Computed values

Formula, Symmetry, Functional, Result
Ba3SnO5, I4cm, r²SCAN+rVV10, volumetric mass density 6.16 g/cm^3; cohesive energy per atom 5.32 eV per atom
CaMgTa2O6, R3, DFT (r2SCAN), volumetric mass density 7.33 g/cm^3; energy relative to the most stable decomposition products 212 meV per atom; cohesive energy per atom 6.57 eV per atom; DOS at E_F 0.26 per eV per atom